Measurements on unstrained TiC (Fm-3m) find a resistivity of 68.2 μΩ cm. Measurements on unstrained TiC (cubic, Fm-3m) find a resistivity of 52.5 μΩ cm. At the DFT (PBEsol) level, rock-salt TiC in Fm-3m (-1.2% biaxial strain in the (001) plane) shows a basal-plane ρe-ph at room temperature of 11.10 μΩ-cm, a ρc (phonon-limited, 300 K) of 12.13 μΩ-cm, an electron-phonon coupling strength λ of 0.191 and a 300 K electron mean free path of 23.94 nm.
According to DFT (PBEsol), KAu₂ in P6/mmm has a basal-plane ρe-ph at room temperature of 8.423 μΩ-cm, a ρc (phonon-limited, 300 K) of 120.4 μΩ-cm, an electron-phonon coupling strength λ of 0.269 and a 300 K electron mean free path of 18.20 nm.
At the DFT (r2SCAN) level, Na₂F in P3̄m1 shows a basal-plane ρe-ph at room temperature of 3.330 μΩ-cm and a 300 K electron mean free path of 57.83 nm.
In experiments on OsO2 (P42/mnm), the resistivity is 60 μΩ cm (single crystal, 300 K, approximate value) and the resistivity is 60 μΩ cm (300 K). At the DFT (PBEsol) level, rutile-type OsO₂ shows a basal-plane ρe-ph at room temperature of 28.94 μΩ-cm, a ρc (phonon-limited, 300 K) of 33.60 μΩ-cm, an electron-phonon coupling strength λ of 0.520 and a 300 K electron mean free path of 6.682 nm.